Computed values

With r²SCAN, we obtain for NbCoGe (F-43m) a formation energy of -0.52 eV per atom. Calculations on a sheet of InGa2TeSe2 (Cm) (1 layer) with rev-vdW-DF2 yield a formation energy of -0.38 eV per atom. Calculations on Sr2In3 (Fdd2) with PBEsol yield a formation energy of -0.46 eV per atom. With r²SCAN, we obtain for Au12CrMo2 (I4/m) a formation energy of 0.12 eV per atom. Calculations on Sb4SeSTe4 (Pm) with rev-vdW-DF2 yield a formation energy of -0.16 eV per atom. Calculations on Bi2O10Se3 (C2/c) with r²SCAN yield a formation energy of -1.01 eV per atom. Calculations on ScPdGa (P-62m) with PBEsol yield a formation energy of -0.89 eV per atom. With PBEsol, we obtain for ordered K2.5Na0.5P (P3m1) a formation energy of -0.22 eV per atom.